{"compound": "CH3C(CH3)CH3* fragmentation step giving CH3CCH3* + CH3* on a TiN(100) slab with an N/Ti mixed termination", "method": "rev-vdW-DF2", "C–C distance at the transition state (breaking bond) [Å]": 2.43, "imaginary frequency of the transition state (magnitude, rigid slab) [cm-1]": 425, "net QTAIM charge on the adsorbate in the transition state [e]": -0.69, "zero-point vibrational energy correction to the forward reaction barrier [eV]": -0.13}
{"compound": "amorphous porous organosilicate (SiCOH) with a 2:3 molar ratio of methyl groups to silicon (Si27C18O45H54 structural model)", "system": "reaction Si-CH3 + HCl → Si-Cl + CH4 of one molecule with one Si-CH3 bond, attack at the Si of one SiO3C1 unit, 1.84 Å bond taken as typical, leaving C attached to 3 H and 1 Si at 111°, 111° and 112° to this bond", "method": "transition-state theory on r²SCAN+rVV10", "remark": "not checked against measurements; the glass is a bond-switching model; no tunnelling or back reaction", "base-10 logarithm of the ZPE-inclusive rate prefactor in s⁻¹ at 900 °C": 12.3}
{"compound": "amorphous In-Ga mixed oxide with a molar In-to-Ga ratio of 1:5", "system": "H atom (of a hydroxyl; nearest O at 1.019 and 1.52 Å; its O has Ga at 1.85 Å (which has 4 O), Ga at 1.97 Å (5 O)) at interstitial H (charge -1; as a hydroxyl; nearest metals Ga at 2.5 Å, Ga at 2.5 Å, Ga at 2.7 Å, Ga at 3.0 Å and Ga at 3.1 Å)", "method": "LAK on r²SCAN geometries", "remark": "such values missed their lab check, which had only other elements; a learned potential made the glass; metals trap two of the electrons, and in HSE06 such forms are almost never as stable as charge +1; includes a lasting rearrangement of the glass", "C_Q(²H) [MHz]": 0.150, "electric-field-gradient (EFG) asymmetry η": 0.16}
{"compound": "clean Cu(111) surface", "system": "reaction [C6H5S]* + Ru(tmm)(CO)3 → [C6H5S]Ru(tmm)(CO)2* + CO (Ru(tmm)(CO)3 = tricarbonyl(trimethylenemethane)ruthenium) at a full inhibitor layer of benzenethiol (bound by PhSH → C6H5S* + ½ H2; 5.4 per nm²), less one molecule per cell,, 1.48 nm² supercell, gas pressure 10 Pa", "method": "transition-state theory on rev-vdW-DF2//r²SCAN+rVV10", "remark": "not checked against measurements; a lower path may exist; from a constrained structure, not a true saddle; the final products' energy is unknown; with estimated vibrations", "log10 of the net turnover frequency in s⁻¹ at 150 °C, neglecting competing reactions": -53.0, "log10 of the net turnover frequency in s⁻¹ at 250 °C, neglecting competing reactions": -43.0, "log10 of the net turnover frequency in s⁻¹ at 350 °C, neglecting competing reactions": -36.2}
{"compound": "unpassivated GaN(10-10) surface", "system": "etch step COF2(g) → COF (on 1 Ga and 1 N) + F (on 1 Ga) (COF2 breaking its C-F bond), periodic slab with a lateral area of 0.99 nm²", "method": "HSE06-D3(BJ)//r²SCAN+rVV10", "calculated gap between the highest occupied and lowest unoccupied levels of the thin slab before reaction, including surface states [eV]": 2.82, "highest occupied level of the slab relative to the vacuum level before reaction [eV]": -6.32, "slab LUMO energy vs. vacuum before the reaction step [eV]": -3.50, "calculated energy gap E_g of the thin slab with its surface states after reaction, before product desorption [eV]": 2.66}
{"compound": "NH2/NH-terminated amorphous Si3N4 (4.3 NH2/nm², 4.3 NH/nm²)", "system": "reaction N-H* + AlMe3 → N-AlMe2* + CH4 (AlMe3 = trimethylaluminium), 1.16 nm² supercell, gas pressure 10 Pa", "method": "transition-state theory on HSE06-D3(BJ)//r²SCAN+rVV10", "remark": "r2SCAN+rVV10 missed its lab check on sticking probabilities; its edge-sharing tetrahedra may be unusually reactive; one patch of a glass that a learned potential made; the slab has a lower form", "Arrhenius activation energy E_a with the adsorbed state as initial state, T = 250 °C [eV]": 0.99, "lg(k/s⁻¹) for the reaction starting from the adsorbed state, 250 °C": 3.0, "lg(k_rev/s⁻¹), T = 250 °C": 1.5, "log10 of the fraction of impinging molecules that react at 250 °C": -0.2}
{"compound": "gas-phase DEA pathway from InF(NH2)2 to the fragment anion NH2⁻ and its neutral counterpart InF(NH2)", "method": "CCSD(T)//ωB97X-D3(BJ)", "remark": "not checked against measurements", "0 K thermochemical limit for the reaction [eV]": 2.30}
{"compound": "thermal ALD of PtSi on Si-terminated PtSi(011) (axes b < a < c) from PtF6, then SiHCl3, then H2", "system": "doses: 10 Pa for 2 s then 100 Pa for 10 s then 100 Pa for 10 s, with 5 s purges", "method": "a mean-field microkinetic model on RPBE//rev-vdW-DF2 (worse than guessing on published processes)", "remark": "this model missed its lab check; saturation is unsure, as dense layers rebuild the surface; no growth of PtSi; that may be false, as this functional puts deposition too far uphill", "net Pt loading per cycle at T = 100 °C [atoms/nm²]": 0.00, "net Si loading per cycle at T = 100 °C [atoms/nm²]": 0.00, "net Pt loading per cycle at T = 200 °C [atoms/nm²]": 0.00, "net Si loading per cycle at T = 200 °C [atoms/nm²]": 0.00}
{"compound": "gaseous [Zn(vinyl)Cl]2", "method": "PBE0-D3(BJ)", "molecular dipole moment [D]": 0.00, "E_HOMO [eV]": -7.78, "calculated HOMO-LUMO separation [eV]": 6.95, "vibrational zero-point energy [kJ/mol]": 226.9, "S°_298 [J/(mol K)]": 475, "harmonic wavenumber of the strongest infrared band [cm-1]": 308}
{"compound": "CoSi", "space_group": "P213", "system": "free-standing 1.08 nm diameter [100] nanowire, 38 atoms per repeat, as Co19Si19, 300 K, current along the wire, by projection on atomic spheres", "method": "DFT-r2SCAN", "remark": "magnetic here, unlike the bulk, perhaps spuriously; functionals differ widely on its moments", "relative contribution of under-coordinated atoms to the ballistic conductance [%]": 81.0}
{"compound": "clean strained-Ge (001) surface (2×1, +1.5% in-plane strain)", "system": "reaction SiH4(g) → SiH3* + H* (dissociative adsorption) at the two atoms of one dimer (bare Ge and bare Ge), 2.64 nm² slab cell", "method": "r²SCAN+rVV10", "r(Si-Ge), bond formed, in the product geometry [Å]": 2.37, "r(H-Ge), bond formed, in the product geometry [Å]": 1.54}
{"compound": "H interstitial defect in a low-density amorphous InGaZnO4 network (4.75 g cm⁻³)", "method": "HSE06 (relaxed in HSE06)", "remark": "a learned potential made the glass; not checked against measurements; the RPA puts such levels lower in energy; some of its traps are shallow in r2SCAN, and may ionise in a larger cell", "σ of ε(+1/-1) over sites [eV]": 0.20, "σ of ε(+1/-1) over sites, after any downhill hop at each charge [eV]": 0.19}
{"compound": "Al(N(CH3)2)2(Me-AMD) adsorbed on the Al/Ni-terminated NiAl(110) surface", "system": "Me-amd: N,N'-dimethylacetamidinate", "method": "rev-vdW-DF2", "remark": "this method missed its lab check", "adsorption energy E_ads (negative = bound) [eV]": -2.31, "formation energy relative to Al(s), CH4(g), NH3(g) and H2(g) [eV]": 4.40}
{"compound": "Pt substituting for one Al atom at a depth of 4.0 Å in Al-terminated Al3Ti(110)", "system": "Pt displaced from the lattice site after relaxation", "method": "BEEF-vdW on rescaled rev-vdW-DF2 geometries", "remark": "the same calculation in rev-vdW-DF2 missed its lab check on pure metals", "substitutional formation energy E_form (Pt supplied by solid platinum, Al removed to solid aluminum) [eV]": 0.10}
{"compound": "YAlSi", "space_group": "Cmcm", "system": "r2SCAN structure, axes a < c < b", "method": "DFT-HSE06", "average Fermi velocity [×10⁵ m/s]": 8.33}
{"compound": "gas-phase dissociative ionization e⁻ + GeMe2(iPr) → GeMe(iPr)⁺ + CH3 + 2 e⁻", "method": "r²SCAN-D4//ωB97X-D3(BJ)", "remark": "not checked against measurements", "0 K thermochemical limit for the reaction [eV]": 9.47}
{"compound": "gaseous Rh(MeCp)", "method": "ωB97X-D3(BJ)", "electric dipole moment [D]": 1.52}
{"compound": "V_O in amorphous Ga-Zn-O (Ga:Zn = 5:1 at. ratio)", "system": "N = 174 atoms, sample 4", "method": "DFT-HSE06", "remark": "a learned potential made the glass; not checked against measurements; the RPA puts such levels lower in energy", "E_CBM − ε(+2/0), each charge state in its own ground-state site [eV]": 0.69}
{"compound": "reaction AlH2(N(CH3)3)* → AlH(N(CH3)3)* + H* on Al-terminated θ-CuAl2(001)", "method": "optB88-vdW//rev-vdW-DF2", "remark": "this method puts whole depositions too far uphill", "surface reaction energy ΔE, each adsorbate in its own cell [eV]": 0.25}
{"compound": "splitting of CHCHC* into CHC* and CH* on the tetragonal WSi2(112) surface with silicon as the outermost layer", "method": "harmonic transition-state theory on optB88-vdW//rev-vdW-DF2", "remark": "the same calculation in rev-vdW-DF2 missed its lab check on barriers; the surface itself rearranges; a much lower path may exist", "log10 of the site-normalized backward rate constant in s⁻¹ at unit coverages, 300 °C": -5.6}
{"compound": "Sn(NMe2)4 adsorbed on bare Si(100), with buckled dimers (p(2×2))", "system": "coverage 0.85 per nm², reacted: split into SnC6H18N3 (on Si) and C2H6N (on Si), 1 Sn-N bond opened", "method": "r²SCAN+rVV10", "remark": "this method missed its lab check; other products may be lower", "reactive chemisorption energy, gas-phase reference (negative = exothermic) [eV]": -6.16}
{"compound": "gas-phase reaction SnH3(CF3) → SnH2(CF3) + H", "method": "a collision-limit estimate on PBE0-D3(BJ)", "remark": "not checked against measurements", "upper-limit estimate of log10(k_∞ / s⁻¹) at T = 200 °C": -16.6, "upper-limit estimate of log10(k_∞ / s⁻¹) at T = 300 °C": -10.7, "upper-limit estimate of log10(k_∞ / s⁻¹) at T = 400 °C": -6.6}
{"compound": "cleavage of the Si–H bond in Si(SiH3)3-H (Si cluster model) by aqueous HF2⁻", "system": "3 additional explicit water molecules, 1 M etchant, associative mechanism", "method": "r²SCAN-D4/SMD//B3LYP-D4", "remark": "this method missed its lab check", "G(reactant complex) − G(separated reactants) at 25 °C [kJ/mol]": 27.1, "free energy of TS1 with respect to the isolated reactants at 25 °C (Si–F formation with 2 H transfers) [kJ/mol]": 67.0, "Gibbs energy of the addition intermediate at 25 °C measured from the isolated reactants [kJ/mol]": 60.6, "free energy of the second transition state (Si–H bond breaking and hydrogen transfer) with respect to the isolated reactants at 25 °C [kJ/mol]": 75.8, "G_rel of the product complex (25 °C, reference: infinitely separated reactants) [kJ/mol]": -24.0}
{"compound": "electron-impact fragmentation of PF2Cl gas into the cation PF2⁺ and the atomic anion Cl⁻", "method": "ωB97M-V//ωB97X-D3(BJ)", "remark": "not checked against measurements", "0 K thermochemical limit for the reaction [eV]": 8.89}